Calculated properties

1. monoclinic HfO2 (space group P21/c), Nb on Hf's site next to interstitial H, net spin 1 μB at charge +1 and 0 μB at charge 0, in a metastable form at charge +1: HSE06 + one-dimensional multiphonon theory (remark: a lower electronic state was found; one vibration describes it poorly; near or past the s-wave limit, so it only shows fast capture; such values missed their lab check badly, and real capture can be far faster) electron capture cross-section σn at 300 K via direct multiphonon emission, defect charge q = +1 before capture 1.2e-12 cm², electron capture cross-section σn at 150 K via direct multiphonon emission, defect charge q = +1 before capture 2.4e-12 cm², electron capture cross-section σn at 450 K via direct multiphonon emission, defect charge q = +1 before capture 7.6e-13 cm², direct multiphonon electron capture coefficient at 300 K for the defect in charge state +1 1.1e-05 cm³/s, Ea of the electron capture cross section around 300 K, defect initially in charge state +1 -0.03 eV
2. clean GaAs(110) slab, C atom (bonded to O and 2 C) of intact adsorbed hexafluoroacetylacetone (enol), θ = 0.74 nm⁻²: r²SCAN on r²SCAN+rVV10 geometries C Bader charge (ground state) 0.60 e
3. Ga_i near the a-Al2O3/a-InGaZn4O7 interface, 4.7 Å into the amorphous Al2O3 from interface 1, bonded to 5 O at charge +3, bonded to 1 Al + 2 O at charge +1, Fermi level at the VBM of amorphous InGaZn4O7, against α-Ga: HSE (remark: one site in one model; a hybrid's energy for a metal is a doubtful reference; not checked against measurements) formation energy, charge state +1 -1.62 eV
4. the aqueous cleavage of the Ge-Si bond of Ge(SiH3)2(OH)-SiH3 (a cluster model of SiGe) by HF2⁻ with NH4⁺, 3 further explicit waters, etchant at 1 mol/L, its parts already together, direct path with no adduct: ωB97M-V/C-PCM//B3LYP-D4 (remark: this method missed its lab check) relative Gibbs energy of the pre-reactive complex (25 °C, separated reactants as zero) 23.0 kJ/mol, Gibbs free energy of the intermediate (bond cleaved, new group on the central atom) relative to the separated reactants at 25 °C 156.9 kJ/mol, Gibbs free energy change from the separated reactants to the product complex at 25 °C -7.8 kJ/mol
5. initially bare Au(111), after adsorbing 13.7 F per nm², 0.87 nm² cell: rev-vdW-DF2//r²SCAN+rVV10 (remark: a rebuilt layer, which a real surface needn't reach; r2SCAN+rVV10 missed its lab check on level shifts) electron work function 7.31 eV, work function shift with respect to the unmodified surface 1.87 eV
6. 2H-MoS2 (P63/mmc) with F on 1% of the S sites (3.7×10²⁰ cm⁻³), bulk layered crystal, periodic array of neutral dopants, at the undoped r2SCAN+rVV10 lattice, site symmetry m, no spin-orbit coupling: LAK on r²SCAN+rVV10 geometries (remark: not checked against measurements; another form is close in energy, and other methods may prefer it) mag. moment/dopant 1 μ_B, local spin moment m_F 0.05 μ_B, magnetic moment μNN on the neighbors of F 0.92 μ_B
7. amorphous indium gallium zinc oxide with an atomic ratio of In:Ga:Zn = 4:2:3, Zn atom (bonded to 4 O; to 5 O without the defect; 2.27 Å from the defect) at an O vacancy holding one H (charge -1; as H on metal; the missing O was bonded to 2 In and 2 Zn; nearest metals In at 1.7 Å, In at 2.1 Å, Zn at 2.3 Å, Zn at 2.3 Å and In at 3.2 Å): r²SCAN (remark: such values missed their lab check; a learned potential made the glass; metals trap two of the electrons, and in HSE06 such forms are almost never as stable as charge +1) C_Q(⁶⁷Zn) 18.6 MHz, quadrupolar asymmetry 0.38
8. β-gallium(III) oxide, silicon–titanium complex (Si_Ga–Ti_Ga), charge +1, at a 4-fold site of Ga and a 6-fold site of Ga, Cs symmetry, local vibrational mode: the 2nd highest of 4, mainly a stretch of O-Si: r²SCAN squared amplitude of the normalised mass-weighted eigenvector on one O atom at a distance of 1.65 Å from the defect Si 0.42, fractional contribution of the defect's silicon atom to the kinetic energy of the mode 0.37, squared amplitude of the normalised mass-weighted eigenvector on one O atom at a distance of 1.66 Å from the defect Si 0.08
9. bare Pt(111), ordered monolayer of the amine C18H39N (R-NH2 → RNH2*, R = octadecyl), 3.75 molecules per nm², 1 per cell: r²SCAN+rVV10 on rev-vdW-DF2 geometries (remark: not checked against measurements) SAM formation energy per molecule vs the unfunctionalized surface and gas-phase precursor (negative if exothermic) -2.76 eV, bare-surface work function Φ0 5.84 eV
10. an SnS-type monolayer of SnSiSeTe (Si and Se above, Sn and Te below), relaxed from a polar start: r²SCAN+rVV10 (remark: not checked against measurements; another form is lower than the polar one) Sn–Se interatomic distance around Sn with 5 nearest neighbours 2.71 Å, smallest Sn-Te separation for Sn atoms having 5 neighbors 2.90 Å, d_max(Sn–Te) for 5-coordinated Sn 3.55 Å, Si–Se interatomic distance around Si with 3 nearest neighbours 2.54 Å, Si–Te interatomic distance around Si with 3 nearest neighbours 2.67 Å
11. reaction RuO4* → RuO3* + O* on Ru/Si-terminated CsCl-type RuSi(110) with 4.1 N(CH3)2 per nm² preadsorbed, cell cross-section 0.97 nm^2: optB88-vdW//rev-vdW-DF2 (remark: the same calculation in rev-vdW-DF2 missed its lab check on clean surfaces' barriers; the surface itself rearranges; the layer rearranges into a higher form than its reference, and a lower one may exist; an adsorbed state may be short-lived; only an estimate, as no saddle converged) ETS − EIS, with the adsorbed reactant as initial state 1.45 eV
12. reaction SiH2I2* → SiHI2* + H* on Si-terminated MnP-type RhSi(011) (axes b < a < c) precovered with 4.4 CH2CHCH2 per nm², cell cross-section 1.58 nm^2: RPBE//rev-vdW-DF2 (remark: the layer rearranges into a higher form than its reference, and a lower one may exist; the barrier may be too low, as DFT didn't follow the whole path) Ea of the reverse step, with the products adsorbed apart as the reference 1.82 eV
13. the reaction (CH3)3CNH2* → CH3C(CH2)(CH3)NH2* + H* on Ir(111) precovered with 2.5 Me-amd per nm², 1.61 nm² cell, Me-amd: N,N'-dimethylacetamidinate: RPBE//rev-vdW-DF2 (remark: any barrier to entering the layer is left out) transition-state energy referenced to the vapour-phase reactant 1.89 eV
14. the gas-phase dissociative electron attachment e⁻ + La(OH)(OiPr)2 → La(OH)(OiPr) + OiPr⁻: ωB97M-V//ωB97X-D3(BJ) (remark: not checked against measurements) 0 K thermochemical limit for the reaction 3.05 eV
15. thermal ALD of TiSi2 on Si-terminated C49-TiSi2(021) (axes a < c < b) from Ti(CH3)2Cp2, then SiH2Cl2, doses: 10 Pa for 2 s then 100 Pa for 10 s, with 5 s purges: a mean-field microkinetic model on rev-vdW-DF2 (worse than guessing on published processes) (remark: this model missed its lab check; the model has no sink for the precursor's carbon, so any that stays limits growth; some by-products' volatility is assumed; no growth of TiSi2, with solid C favoured; that may be false, as this functional puts deposition too far uphill; not yet steady) net per-cycle Si growth at 300 °C 0.00 atoms/nm², net per-cycle Ti growth at 300 °C 0.00 atoms/nm²
16. hydroxylated (101) face of α-cristobalite SiO2 with 4.9 OH nm⁻² present as single silanols, band of the antisymmetric deformation of CH3 bonded to Si (6 modes per cell) at the reacting site after the step Hf-O-H* + SiMe3(NMe2) → Hf-O-SiMe3* + HNMe2 (earlier: HfCl4 binds at O-H and loses Cl as HCl, then H2O replaces the grafted group's Cl with OH, releasing HCl (three times)), supercell cross-section 1.6 nm²: r²SCAN+rVV10 (remark: not checked against measurements; the product may have lower forms) absolute IR intensity A per cell (E-field perpendicular to the surface) 3.0 km/mol
17. hydroxylated wurtzite ZnO(0001) with a bridging OH density of 5.6 × 10¹⁴ cm⁻², C atom (in C10H14InO4; bonded to H and 2 C; one of 2 alike) of the adsorbed product of the step O-H* + In(acac)3 → O-In(acac)2* + Hacac, θ = 0.92 nm⁻²: r²SCAN ΔSCF on r²SCAN+rVV10 geometries (remark: not checked against measurements; the slab has an unscreened polarization field; the product may have lower forms) core-level C 1s binding-energy shift (relative to C bonded to H and 2 C in gaseous In(acac)3) -1.49 eV, initial-state part of the C 1s shift (relative to C bonded to H and 2 C in gaseous In(acac)3) -0.55 eV, final-state (screening) part of the C 1s shift (relative to C bonded to H and 2 C in gaseous In(acac)3) -0.94 eV
18. AlN (P63mc) at a doping level of 1.3×10²¹ cm⁻³ (2.78% substitution of N by S), periodic array of neutral dopants, at the undoped r2SCAN lattice, a competing form, site symmetry 3m: r²SCAN (remark: not checked against measurements) energy relative to the preferred form with site symmetry m 0.53 eV, ⟨dNN⟩ around S 2.231 Å, shortest nearest-neighbour bond length at the sulfur atom 2.225 Å, longest bond distance from S to its first coordination shell 2.247 Å, deviation of the sulfur position from the ideal site 0.00 Å, mag. moment/dopant 0.93 μ_B
19. Si2N2O (space group Cmc21), Al on Si's site next to P on Si's site, charge +1, spin 1/2, about C1 symmetry, nucleus: O with 2 Si at 1.62 Å, 2.68 Å from the atom with the most spin: HSE isotropic ¹⁷O hyperfine constant A_iso -5.03 MHz, anisotropic part b of the ¹⁷O hyperfine interaction (A∥ = a_iso + 2b) -5.27 MHz, ¹⁷O quadrupolar coupling constant CQ -5.41 MHz, η_EFG 0.19, net unpaired spin inside the atomic Voronoi polyhedron 0.027 electrons, s-projected spin magnetization within the atom's PAW sphere 0.001 electrons
20. reaction in water in which H2O2, acting with HF, oxidizes the Ge–Si bond of GeH(SiH3)2-SiH3 (a molecular model of SiGe), 3 extra explicit H2O, preassociated etchant at 1 mol/L, multistep oxidation: LC-ωPBE-D3(BJ)/SMD//B3LYP-D4 (remark: this method missed its lab check; no saddle was found, so a constrained structure stands in for it) Gibbs free energy of the first transition state (Si-O bond formation and H transfer) relative to the separated reactants at 25 °C 116.7 kJ/mol
21. F⁻-induced Ge-Ge bond breaking in GeH2(GeH3)-GeH3 (a germanium cluster model) in water, 1 further explicit water, etchant at 1 mol/L, direct path with no adduct: PBE0-D3(BJ)/SMD//B3LYP-D4 (remark: this method missed its lab check; with so few waters the separated reactants lie too high, so the etchant seems too reactive) relative Gibbs energy of the pre-reactive complex (25 °C, separated reactants as zero) 24.7 kJ/mol, Gibbs free energy of the intermediate (bond cleaved, new group on the central atom) relative to the separated reactants at 25 °C 104.8 kJ/mol, free energy of the Ge–O bond-forming/H-transfer transition state TS2 at 25 °C relative to the reactants at infinite separation 127.1 kJ/mol, Gibbs free energy change from the separated reactants to the product complex at 25 °C 65.0 kJ/mol
22. polar orthorhombic (Pca21) Hf0.5Zr0.5O2 with Sc on 6.25% of the cation sites and W on 3.12% of the cation sites, stress-free, one quasi-random Zr15Hf14Sc2WO64 cell, uniform polarization reversal with the polar and spacer layers swapping roles: r²SCAN+rVV10 (remark: not checked against measurements) energy offset of the reversed-polarization state from the starting state, without dopant migration 1.5 meV per formula unit, c-axis spontaneous polarization, half the polarization change on switching 53.5 μC cm⁻²
23. amorphous In-Zn-O with In:Zn = 1:1, O atom (neighbours Zn at 1.97 Å (which has 4 O), In at 2.11 Å (5 O), In at 2.18 Å (6 O), In at 2.61 Å (4 O); 2.88 Å from the defect) at an O vacancy with one H 2.0 Å away (charge -1; as H on metal; the missing O was bonded to 1 In and 3 Zn; the metals nearest to the vacant site are In at 1.6 Å, Zn at 1.9 Å, Zn at 2.1 Å, Zn at 2.6 Å and Zn at 3.3 Å): r²SCAN (remark: such values missed their lab check; a learned potential made the glass; it may ionize in a larger cell; metals trap two of the electrons, and in HSE06 such forms are almost never as stable as charge +1) C_Q(¹⁷O) -2.26 MHz, quadrupolar asymmetry 0.88
24. amorphous indium gallium zinc oxide with an atomic ratio of In:Ga:Zn = 3:2:1, O atom (bonded to 2 Ga and 1 Zn; 2.62 Å from the defect) at an O vacancy with one H 3.5 Å away (charge -1; as H on metal; the missing O was bonded to 1 Ga and 3 Zn; the metals nearest to the vacant site are Zn at 1.5 Å, Ga at 1.7 Å, Zn at 2.0 Å, In at 3.3 Å and Ga at 3.5 Å): HSE06 on r²SCAN geometries (remark: such values missed their lab check; a learned potential made the glass; metals trap two of the electrons, and in HSE06 such forms are almost never as stable as charge +1) C_Q(¹⁷O) 4.96 MHz